First-principles data

| Crystal | Space group | System | Functional | Remark | Result |
|---|---|---|---|---|---|
| hexagonal PtBaS | P6₃/mmc, #194 | - | GGA-PBEsol | without LO-TO splitting | maximum zone-center phonon frequency (no LO-TO splitting) 165 cm-1 |
| orthorhombic AuCuRhSc | Pmmm, #47 | - | GGA-PBEsol | - | aggregate compressional wave velocity VP 4.810 km/s; transverse elastic wave velocity in the polycrystal 2.514 km/s; θD from the mean sound velocity 340.2 K |
| trigonal ordered ZrS₁.₂₅Te₀.₇₅ | P3m1, #156 | - | LDA | - | density of states within about 0.4 eV of the Fermi energy 0.355 states/eV per atom |
| trigonal Al₂InNAs₂ | P3m1, #156 | - | LDA | without LO-TO splitting | maximum zone-center phonon frequency (no LO-TO splitting) 687 cm-1 |
| LiRh2Si | Fm-3m | - | AM05 | - | volume per atom 11.7 Å³ per atom |
| tetragonal Al₅Rh₄Co | P4/m, #83 | - | r²SCAN | - | ΔHf -1.03 eV per atom |
| hexagonal Ga₂Sc | P6/mmm, #191 | - | GGA-PBEsol | without LO-TO splitting | maximum zone-center phonon frequency (no LO-TO splitting) 247 cm-1 |
| Sr4Sn4As3P | Cm | - | MACE-MPA-0 (machine-learned potential) | - | polycrystalline shear modulus in the Voigt-Reuss-Hill approximation 16.34 GPa; E_VRH 41.89 GPa; maximum phonon frequency at Γ (simulation cell) 179.7 cm-1; Poisson's ratio from the Hill-averaged bulk and shear moduli 0.282; aggregate compressional wave velocity VP 3.207 km/s; transverse elastic wave velocity in the polycrystal 1.767 km/s |
| Ba3SiSe2S2O | Cm | - | MACE-MPA-0 (machine-learned potential) | - | polycrystalline shear modulus in the Voigt-Reuss-Hill approximation 15.36 GPa; E_VRH 39.76 GPa; maximum phonon frequency at Γ (simulation cell) 856.4 cm-1; formation energy referenced to the R3m phases of Ba₃SiS₄O and Ba₃SiSe₄O -2.266 meV per atom; Poisson's ratio from the Hill-averaged bulk and shear moduli 0.294; aggregate compressional wave velocity VP 3.539 km/s |
| Be2Ge2P3As | C2 | - | GGA-PBEsol | without LO-TO splitting | maximum zone-center phonon frequency (no LO-TO splitting) 610 cm-1 |
| rhombohedral MoTa₂HfO₆ | R3, #146 | - | vdW-DF-cx | - | computed bandgap energy 0.00 eV |
| NiAu2In4 | R-3m | on the lattice of PdAu2In4 | r²SCAN | - | density of states within about 0.2 eV of the Fermi energy 0.414 states/eV per atom |